DFT results

## Ac3SbN2 (space group Cmcm, #63)
r²SCAN+rVV10 shifted to the HSE06 gap results
RI at 589 nm (along a): 4.44
n_b(589 nm): 3.68
RI at 589 nm (along c): 4.98

## FeBrO2 (space group P2/c)
r²SCAN+U results
formation energy from the elements: -0.81 eV per atom

## SrPd5Bi2 (space group Immm, #71)
DFT (r2SCAN) results
per-atom electron population of the occupied Pd(4d) states: 9.4
occupied Pd 4d band center relative to the Fermi level: -2.71 eV
per-atom electron population of the occupied Bi(6s) states: 1.7
occupied Bi 6s band center relative to the Fermi level: -11.44 eV
per-atom electron population of the occupied Bi(6p) states: 3.3
occupied Bi 6p band center relative to the Fermi level: -3.52 eV

## Y4NSeS2 (space group P2/m, #10)
DFT (r2SCAN) results
per-atom electron population of the occupied S(3p) states: 4.7
occupied S 3p band center relative to the Fermi level: -5.10 eV

## Li2BiSbTe4 (space group P2/m, #10)
r²SCAN+rVV10 results
electron effective mass along b: 0.17 m_e
effective mass of electrons along the crystallographic c axis: 0.24 m_e
electron effective mass m* parallel to the reciprocal axis a*: 0.48 m_e

## CaLaPtZn (space group Amm2)
DFT (r2SCAN) results
optical dielectric constant (real part, 633 nm): -8.0
imaginary part of the relative permittivity at 633 nm: 11

## Sr2Ca(BO3)2 (space group R-3m)
DFT (r2SCAN) results
formation energy from the elements: -3.08 eV per atom

## Nb4GaC2N (space group P-6m2)
DFT (r2SCAN) results
average interband ε₂ between 800 and 2500 nm: 29

## SrCrCuAs2 (space group I-4m2, #119)
DFT (r2SCAN) results
Cr–As nearest-neighbor distance: 2.47 angstrom
Cu–As nearest-neighbor distance: 2.47 angstrom
Sr–As nearest-neighbor distance: 3.34 angstrom

## CaCoSi (space group P4/nmm, #129)
r²SCAN+rVV10 results
imaginary part of the interband dielectric function at 3 eV: 7.7
imaginary part of the interband dielectric function at 5 eV: 4.1

## Ni3OF5 (space group P1, #1)
r²SCAN+U results
hole effective mass at 14° from [1−1−1]: 5.2 m_e
hole effective mass at 4° from [11−1]: 9.7 m_e

## ZrTiN2 (space group P4/mmm, #123)
DFT (r2SCAN) results
11 component of the elastic stiffness tensor in Voigt notation: 493 GPa
12 component of the elastic stiffness tensor in Voigt notation: 195 GPa
13 component of the elastic stiffness tensor in Voigt notation: 123 GPa
33 component of the elastic stiffness tensor in Voigt notation: 580 GPa
44 component of the elastic stiffness tensor in Voigt notation: 143 GPa
66 component of the elastic stiffness tensor in Voigt notation: 220 GPa

## K4Mg3VF12 (space group Im-3m)
r²SCAN+U results
site-projected magnetic moment of V: 2.26 μB

## CaPaO2N (space group I4/mcm, #140)
DFT (r2SCAN) results
E(VB) − E(VB−1): 1.33 eV

## Sc2HfAu3 (space group Cmmm, #65)
DFT (r2SCAN) results
CIE 1976 lightness: 67
CIELAB a* (+ red, − green): 9
b* (CIELAB color): 10
colour coordinate C* (CIELAB): 14

## Cs2KTlSb2 (space group Ibam, #72)
r²SCAN+rVV10 results
formation energy relative to the convex hull: 3 meV per atom
cohesive energy of the solid: 2.26 eV per atom
ρ: 4.87 g/cm^3
formation enthalpy with spin-orbit coupling: -0.534 eV per atom

## LiSrSnN (space group I4mm, #107)
DFT (r2SCAN) results
σ_abs/V for a small spherical nanoparticle in water at λ = 400–700 nm: 29 μm²/μm³
σ_abs/V for a small spherical nanoparticle in water at λ = 700–1350 nm: 8.4 μm²/μm³

## Ba2TeCl2 (space group P-3m1)
r²SCAN+rVV10 shifted to the HSE06 gap results
n_∞: 1.98
ion-clamped dielectric constant: 3.93
index of refraction n for 589 nm light: 2.06
static electronic birefringence: 0.022
double refraction for 589 nm light: 0.030
Abbe number V_d: 17

## Sr2Bi (space group I4/mmm, #139)
r²SCAN+rVV10 results
elastic shear modulus: 21.3 GPa
Young's modulus: 51.0 GPa
Poisson's coefficient ν: 0.20
ρ: 5.49 g/cm^3
bulk modulus −V(∂P/∂V): 27.6 GPa
universal elastic anisotropy (A_U): 0.19
experimental value: density = 5.75 g/cm³ (La2Sb type, X-ray diffraction)

## Mn2Au3Al (space group Cmmm, #65)
DFT (r2SCAN) results
total DOS at the Fermi energy calculated with SOC: 0.33 per eV per atom

## CaLa3In12 (space group P4/mmm)
DFT (r2SCAN) results
spectral extent of optical hyperbolicity: 0.00 eV
average interband ε₂ between 800 and 2500 nm: 47

## CsPb2TiCl8 (space group P-1, #2)
r²SCAN+U+rVV10 results
atomic volume: 29.0 Å³/atom

## CrFe2PtN (space group P4/mmm, #123)
DFT (r2SCAN) results
electric field gradient V_zz at N: -2.06 ×10²¹ V/m²
η of the EFG at N: 0.00
magnitude of the N quadrupole coupling constant: 1.02 MHz
N NQR frequency ν_NQR (highest line): 0.764 MHz

## CaZnGa (space group P63/mmc, #194)
DFT (r2SCAN) results
Drude plasma frequency: 5.50 eV
Fermi-surface rms average of v_F: 7.89 ×10⁵ m/s
product of electrical resistivity ρ and carrier mean free path λ: 13.5 ×10⁻¹⁶ Ω m²
minimum plasma frequency: 4.51 eV
largest principal plasma frequency: 7.07 eV
ρ_0λ along the best axis: 8.74 ×10⁻¹⁶ Ω m²